At the DFT-HSE06 level, a Si vacancy near the interface of Si2N2O on Si(001) (5.0 Å into the Si from interface 2, at a site bonded to 4 Si) (remark: one site in one model; its rebonding leaves an atom further out short of a bond; this method missed its lab check) shows an isotropic 29Si hyperfine parameter at the most spin-polarized atom in charge state +1 of -245.7 MHz.